At the transition-state theory on r²SCAN+rVV10 level, one Ne atom in a-Nb₂O₅ (at one supercell's bottleneck, ringed by 6 Nb and 6 O atoms and centred 2.04 Å from the nearest atom of the empty host, with a closest Ne–O contact of 2.56 Å) (remark: not checked against measurements; a learned potential made the glass; bonds of the glass change; uncertain by an order of magnitude or more; a real film may be far more permeable) shows a log10 permeability coefficient (mol m⁻¹ s⁻¹ Pa⁻¹) for that cell at 25 °C, dilute gas of -17.0, a log10 permeability coefficient (mol m⁻¹ s⁻¹ Pa⁻¹) for that cell at 200 °C, dilute gas of -15.8 and a log10 permeability coefficient (mol m⁻¹ s⁻¹ Pa⁻¹) for that cell at 400 °C, dilute gas of -15.2.
According to transition-state theory on r²SCAN+rVV10, one NO molecule in a-SiO₂ (at one supercell's bottleneck, ringed by 9 Si and 9 O atoms and centred 2.7 Å from the nearest atom of the empty host, with a closest N–O contact of 2.57 Å) (remark: not checked against measurements; a learned potential made the glass; the search can miss sites where the gas takes an electron or reacts; uncertain by an order of magnitude or more; a real film may be far more permeable) has a log10 permeability coefficient (mol m⁻¹ s⁻¹ Pa⁻¹) for that cell at 25 °C, dilute gas of -13.6, a log10 permeability coefficient (mol m⁻¹ s⁻¹ Pa⁻¹) for that cell at 200 °C, dilute gas of -13.9, a log10 permeability coefficient (mol m⁻¹ s⁻¹ Pa⁻¹) for that cell at 400 °C, dilute gas of -14.0 and a log10 permeability coefficient (mol m⁻¹ s⁻¹ Pa⁻¹) for that cell at 900 °C, dilute gas of -14.0.
At the transition-state theory on rev-vdW-DF2 on r²SCAN+rVV10 geometries level, one HCl molecule in phosphorus-doped oxide (PSG) with 1 P per 8 Si (Si₃₂P₄O₇₄ cell) (remark: not checked against measurements; the glass is a bond-switching model; for the intact gas, which may also react with the glass; uncertain by an order of magnitude or more; a real film may be far more permeable; in some cells a lower path may be missing) shows a lg P at 200 °C (permeability P in mol/(m·s·Pa), dilute permeant, median over 5 cells) of -28.5, a lg P at 400 °C (permeability P in mol/(m·s·Pa), dilute permeant, median over 5 cells) of -24.4 and a lg P at 900 °C (permeability P in mol/(m·s·Pa), dilute permeant, median over 5 cells) of -20.3.
At the transition-state theory on r²SCAN+rVV10 level, one He atom in FSG (SiOF) with 7 at.% F (modeled as Si₃₆F₈O₆₈) (at one supercell's bottleneck, ringed by 11 Si and 11 O atoms and centred 2.21 Å from the nearest atom of the empty host, with a closest He–O contact of 2.42 Å) (remark: not checked against measurements; the glass is a bond-switching model; uncertain by an order of magnitude or more; a real film may be far more permeable) shows a log10 permeability coefficient (mol m⁻¹ s⁻¹ Pa⁻¹) for that cell at 25 °C, dilute gas of -15.8, a log10 permeability coefficient (mol m⁻¹ s⁻¹ Pa⁻¹) for that cell at 200 °C, dilute gas of -14.7, a log10 permeability coefficient (mol m⁻¹ s⁻¹ Pa⁻¹) for that cell at 400 °C, dilute gas of -14.2 and a log10 permeability coefficient (mol m⁻¹ s⁻¹ Pa⁻¹) for that cell at 900 °C, dilute gas of -13.6.
According to transition-state theory on PBE0-D3(BJ) on r²SCAN+rVV10 geometries, one Ne atom in a-TiO₂ (remark: not checked against measurements; a learned potential made the glass; uncertain by an order of magnitude or more; a real film may be far more permeable; in some cells the barrier is only a lower bound for its path, or the top is approximate, as no saddle converged) has a lg P at 25 °C (permeability P in mol/(m·s·Pa), dilute permeant, median over 5 cells) of -49.9, a lg P at 200 °C (permeability P in mol/(m·s·Pa), dilute permeant, median over 5 cells) of -36.7 and a lg P at 400 °C (permeability P in mol/(m·s·Pa), dilute permeant, median over 5 cells) of -30.0.
According to transition-state theory on r²SCAN+rVV10, one CH4 molecule in amorphous SiO₂ with one OH group per six Si atoms (Si₃₆O₇₅H₆ model) (diffusion bottleneck in a single cell, its center 0.54 Å from the closest atom of the guest-free glass, closest contact d(H–O) = 2.27 Å) (remark: not checked against measurements; the glass is a bond-switching model; uncertain by an order of magnitude or more; a real film may be far more permeable) has a log10 permeability coefficient (mol m⁻¹ s⁻¹ Pa⁻¹) for that cell at 25 °C, dilute gas of -30.6, a log10 permeability coefficient (mol m⁻¹ s⁻¹ Pa⁻¹) for that cell at 200 °C, dilute gas of -24.7 and a log10 permeability coefficient (mol m⁻¹ s⁻¹ Pa⁻¹) for that cell at 400 °C, dilute gas of -21.6.
According to transition-state theory on rev-vdW-DF2 on r²SCAN+rVV10 geometries, one Ar atom in hydrogenated amorphous silicon (a-Si:H) containing 10% hydrogen (H₁₂Si₁₀₈ supercell) (remark: not checked against measurements; a learned potential made the glass; uncertain by an order of magnitude or more; a real film may be far more permeable) has a lg P at 25 °C (permeability P in mol/(m·s·Pa), dilute permeant, median over 5 cells) of -79.2, a lg P at 200 °C (permeability P in mol/(m·s·Pa), dilute permeant, median over 5 cells) of -55.2 and a lg P at 400 °C (permeability P in mol/(m·s·Pa), dilute permeant, median over 5 cells) of -43.1.
At the transition-state theory on PBE0-D3(BJ) on r²SCAN+rVV10 geometries level, one N2 molecule in a-SiOCN containing 11 at.% H (Si₄₀O₄₀N₁₈C₁₀H₁₄ cell) (remark: not checked against measurements; the glass is a bond-switching model; for the intact gas, which may also react with the glass; uncertain by an order of magnitude or more; a real film may be far more permeable) shows a lg P at 25 °C (permeability P in mol/(m·s·Pa), dilute permeant, median over 5 cells) of -30.0, a lg P at 200 °C (permeability P in mol/(m·s·Pa), dilute permeant, median over 5 cells) of -24.4 and a lg P at 400 °C (permeability P in mol/(m·s·Pa), dilute permeant, median over 5 cells) of -21.5.
According to transition-state theory on r²SCAN+rVV10, one CO molecule in carbon-doped oxide (SiCOH) with two CH3 for every three Si (amorphous Si₂₇C₁₈O₄₅H₅₄ model) (diffusion bottleneck in a single cell, its center 1.91 Å from the closest atom of the guest-free glass, closest contact d(C–H) = 2.48 Å) (remark: not checked against measurements; the glass is a bond-switching model; the top is approximate, as no saddle converged; uncertain by an order of magnitude or more; a real film may be far more permeable) has a log10 permeability coefficient (mol m⁻¹ s⁻¹ Pa⁻¹) for that cell at 25 °C, dilute gas of -14.0, a log10 permeability coefficient (mol m⁻¹ s⁻¹ Pa⁻¹) for that cell at 200 °C, dilute gas of -14.0 and a log10 permeability coefficient (mol m⁻¹ s⁻¹ Pa⁻¹) for that cell at 400 °C, dilute gas of -13.9.
At the transition-state theory on r²SCAN+rVV10 level, one CO2 molecule in H-free amorphous silicon oxycarbide with 9 at.% C (Si₄₂C₁₀O₆₄ model) (bottleneck site of one cell, centred 1.61 Å from the nearest atom of the original gas-free glass, encircled by 6 Si, 2 C and 4 O ring atoms, nearest contact oxygen to oxygen at 2.32 Å) (remark: not checked against measurements; the glass is a bond-switching model; for the intact gas, which may also react with the glass; uncertain by an order of magnitude or more; a real film may be far more permeable) shows a log10 permeability coefficient (mol m⁻¹ s⁻¹ Pa⁻¹) for that cell at 200 °C, dilute gas of -48.3, a log10 permeability coefficient (mol m⁻¹ s⁻¹ Pa⁻¹) for that cell at 400 °C, dilute gas of -38.8 and a log10 permeability coefficient (mol m⁻¹ s⁻¹ Pa⁻¹) for that cell at 900 °C, dilute gas of -29.1.
According to transition-state theory on r²SCAN+rVV10, one H2O molecule in amorphous Ta2O5 (at one cell's bottleneck, in a ring of 7 Ta and 7 O atoms, centred 1.98 Å from the nearest atom of the undisturbed glass, closest contact H to O 1.80 Å) (remark: not checked against measurements; a learned potential made the glass; bonds of the glass change; for the intact gas, which may also react with the glass; one of the path's saddles is unconfirmed, so the barrier may be too low; a lower path may be missing; uncertain by an order of magnitude or more; a real film may be far more permeable) has a log10 permeability coefficient (mol m⁻¹ s⁻¹ Pa⁻¹) for that cell at 200 °C, dilute gas of -26.4 and a log10 permeability coefficient (mol m⁻¹ s⁻¹ Pa⁻¹) for that cell at 400 °C, dilute gas of -23.1.
At the transition-state theory on r²SCAN+rVV10 level, one HCl molecule in amorphous organosilica (SiCOH) with a quarter of its siloxane linkages replaced by Si-CH₂-Si (represented by Si₃₂C₁₆O₄₈H₃₂) (at the migration bottleneck of one glass model, inside a ring with 9 Si, 3 C and 6 O members, centred 0.81 Å from the nearest atom before gas insertion, tightest contact 1.61 Å from guest H to host O) (remark: not checked against measurements; the glass is a bond-switching model; may hold only below about 10^4 Pa; the top is approximate, as no saddle converged; uncertain by an order of magnitude or more; a real film may be far more permeable) shows a log10 permeability coefficient (mol m⁻¹ s⁻¹ Pa⁻¹) for that cell at 25 °C, dilute gas of -34.3.
At the transition-state theory on r²SCAN+rVV10 level, one HF molecule in amorphous hydrogenated silicon carbonitride (a-SiCN:H) containing 39 at.% hydrogen (Si₃₆N₂₂C₂₈H₅₄ model) (at the migration bottleneck of one glass model, centred 2.02 Å from the nearest atom before gas insertion, tightest contact 1.86 Å from guest H to host H) (remark: not checked against measurements; the glass is a bond-switching model; may hold only below about 10^-1 Pa; for the intact gas, which may also react with the glass; a lower path may be missing; uncertain by an order of magnitude or more; a real film may be far more permeable) shows a log10 permeability coefficient (mol m⁻¹ s⁻¹ Pa⁻¹) for that cell at 25 °C, dilute gas of -11.4.
According to transition-state theory on r²SCAN+rVV10, one CO2 molecule in a-SiBCN containing 8 at.% H (Si₂₈B₂₄N₅₄C₈H₁₀ cell) (one cell's bottleneck, ring composition 5 Si, 4 B, 1 C, 8 N, center 1.32 Å from the nearest unperturbed host atom, shortest guest–host distance 2.04 Å (O–H)) (remark: not checked against measurements; the glass is a bond-switching model; for the intact gas, which may also react with the glass; uncertain by an order of magnitude or more; a real film may be far more permeable) has a log10 permeability coefficient (mol m⁻¹ s⁻¹ Pa⁻¹) for that cell at 200 °C, dilute gas of -23.9 and a log10 permeability coefficient (mol m⁻¹ s⁻¹ Pa⁻¹) for that cell at 400 °C, dilute gas of -21.4.
According to transition-state theory on r²SCAN on r²SCAN+rVV10 geometries, one HF molecule in amorphous Si4O5N2 (remark: not checked against measurements; a learned potential made the glass; may hold only below about 10^3 Pa; for the intact gas, which may also react with the glass; uncertain by an order of magnitude or more; a real film may be far more permeable; in some cells the gas reacts beyond the saddle, or one of the path's saddles is unconfirmed, so the barrier may be too low, or the top is approximate, as no saddle converged) has a lg P at 25 °C (permeability P in mol/(m·s·Pa), dilute permeant, median over 5 cells) of -26.4.
At the transition-state theory on r²SCAN+rVV10 level, one H2O molecule in amorphous hydrogenated silicon carbonitride (a-SiCN:H) containing 21 at.% hydrogen (Si₄₆N₃₂C₂₆H₂₈ model) (remark: not checked against measurements; the glass is a bond-switching model; for the intact gas, which may also react with the glass; may be too low, as a cell with no path isn't counted; uncertain by an order of magnitude or more; a real film may be far more permeable; in some cells a lower path may be missing) shows a lg P at 200 °C (permeability P in mol/(m·s·Pa), dilute permeant, median over 4 cells) of -26.5 and a lg P at 400 °C (permeability P in mol/(m·s·Pa), dilute permeant, median over 4 cells) of -23.2.
According to transition-state theory on r²SCAN on r²SCAN+rVV10 geometries, one H2O molecule in SiOₓ (amorphous, x = 1.5, cell formula Si₄₄O₆₆) (remark: not checked against measurements; the glass is a bond-switching model; may hold only below about 10^2 Pa; uncertain by an order of magnitude or more; a real film may be far more permeable) has a lg P at 25 °C (permeability P in mol/(m·s·Pa), dilute permeant, median over 5 cells) of -24.5.
According to transition-state theory on r²SCAN+rVV10, one NH3 molecule in amorphous sp² network of BN (at one supercell's bottleneck, ringed by 8 B and 8 N atoms and centred 2.24 Å from the nearest atom of the empty host, with a closest H–N contact of 2.07 Å) (remark: not checked against measurements; the glass is a bond-switching model; may hold only below about 10^-11 Pa; for the intact gas, which may also react with the glass; a lower path may be missing; uncertain by an order of magnitude or more; a real film may be far more permeable) has a log10 permeability coefficient (mol m⁻¹ s⁻¹ Pa⁻¹) for that cell at 25 °C, dilute gas of -41.5.
According to transition-state theory on r²SCAN+rVV10, one H2O molecule in a-SiN:H with 20 at.% H (Si₄₄N₆₂H₂₆ model) (at the migration bottleneck of one glass model, centred 0.62 Å from the nearest atom before gas insertion, tightest contact 1.40 Å from guest H to host H) (remark: not checked against measurements; the glass is a bond-switching model; for the intact gas, which may also react with the glass; uncertain by an order of magnitude or more; a real film may be far more permeable) has a log10 permeability coefficient (mol m⁻¹ s⁻¹ Pa⁻¹) for that cell at 200 °C, dilute gas of -33.4 and a log10 permeability coefficient (mol m⁻¹ s⁻¹ Pa⁻¹) for that cell at 400 °C, dilute gas of -28.0.
At the transition-state theory on rev-vdW-DF2 on r²SCAN+rVV10 geometries level, one HCl molecule in Si₂₈B₆P₄O₇₅ glass (a borophosphosilicate with Si, B and P in the atomic proportions 14:3:2) (remark: not checked against measurements; the glass is a bond-switching model; may hold only below about 10^4 Pa; for the intact gas, which may also react with the glass; uncertain by an order of magnitude or more; a real film may be far more permeable; in some cells the gas reacts beyond the saddle, or the top is approximate, as no saddle converged) shows a lg P at 25 °C (permeability P in mol/(m·s·Pa), dilute permeant, median over 5 cells) of -33.1.
At the transition-state theory on r²SCAN+rVV10 level, one He atom in amorphous Al2SiO5 (at one cell's bottleneck, in a ring of 3 Al, 3 Si and 6 O atoms, centred 1.84 Å from the nearest atom of the undisturbed glass, closest contact He to O 2.15 Å) (remark: not checked against measurements; a learned potential made the glass; uncertain by an order of magnitude or more; a real film may be far more permeable) shows a log10 permeability coefficient (mol m⁻¹ s⁻¹ Pa⁻¹) for that cell at 25 °C, dilute gas of -28.2, a log10 permeability coefficient (mol m⁻¹ s⁻¹ Pa⁻¹) for that cell at 200 °C, dilute gas of -22.7, a log10 permeability coefficient (mol m⁻¹ s⁻¹ Pa⁻¹) for that cell at 400 °C, dilute gas of -19.9 and a log10 permeability coefficient (mol m⁻¹ s⁻¹ Pa⁻¹) for that cell at 900 °C, dilute gas of -17.1.
According to transition-state theory on rev-vdW-DF2 on r²SCAN+rVV10 geometries, one He atom in a-AlN (remark: not checked against measurements; a learned potential made the glass; uncertain by an order of magnitude or more; a real film may be far more permeable; in some cells counted from a lower form of the glass) has a lg P at 25 °C (permeability P in mol/(m·s·Pa), dilute permeant, median over 5 cells) of -56.1, a lg P at 200 °C (permeability P in mol/(m·s·Pa), dilute permeant, median over 5 cells) of -40.3 and a lg P at 400 °C (permeability P in mol/(m·s·Pa), dilute permeant, median over 5 cells) of -32.4.
At the transition-state theory on rev-vdW-DF2 on r²SCAN+rVV10 geometries level, one triplet O2 molecule in OSG network (SiCOH) of composition Si₃₀C₁₀O₅₅H₃₀ with a third as many CH3 groups as silicon atoms (remark: not checked against measurements; the glass is a bond-switching model; the search can miss sites where the gas takes an electron or reacts; uncertain by an order of magnitude or more; a real film may be far more permeable; in some cells what the saddle joins is unconfirmed, or the top is approximate, as no saddle converged) shows a lg P at 25 °C (permeability P in mol/(m·s·Pa), dilute permeant, median over 5 cells) of -21.4, a lg P at 200 °C (permeability P in mol/(m·s·Pa), dilute permeant, median over 5 cells) of -18.9 and a lg P at 400 °C (permeability P in mol/(m·s·Pa), dilute permeant, median over 5 cells) of -17.5.
At the transition-state theory on rev-vdW-DF2 on r²SCAN+rVV10 geometries level, one H2O molecule in amorphous carbon-doped silicon oxide (SiCOH) with a methyl/Si molar ratio of unity (represented by Si₂₂C₂₂O₃₃H₆₆) (remark: not checked against measurements; the glass is a bond-switching model; may hold only below about 10^4 Pa; uncertain by an order of magnitude or more; a real film may be far more permeable; in some cells a lower path may be missing) shows a lg P at 25 °C (permeability P in mol/(m·s·Pa), dilute permeant, median over 5 cells) of -15.3.
According to transition-state theory on r²SCAN+rVV10, one H2O molecule in amorphous Si2N2O (remark: not checked against measurements; a learned potential made the glass; may hold only below about 10^2 Pa; for the intact gas, which may also react with the glass; uncertain by an order of magnitude or more; a real film may be far more permeable; in some cells the gas reacts beyond the saddle) has a lg P at 25 °C (permeability P in mol/(m·s·Pa), dilute permeant, median over 5 cells) of -63.4.
According to transition-state theory on rev-vdW-DF2 on r²SCAN+rVV10 geometries, one Ar atom in hydrogenated amorphous silicon carbide (SiC:H) with 42% H (modelled as Si40C44H60) (remark: not checked against measurements; the glass is a bond-switching model; uncertain by an order of magnitude or more; a real film may be far more permeable; in some cells the top is approximate, as no saddle converged) has a lg P at 25 °C (permeability P in mol/(m·s·Pa), dilute permeant, median over 5 cells) of -52.4, a lg P at 200 °C (permeability P in mol/(m·s·Pa), dilute permeant, median over 5 cells) of -38.3 and a lg P at 400 °C (permeability P in mol/(m·s·Pa), dilute permeant, median over 5 cells) of -31.1.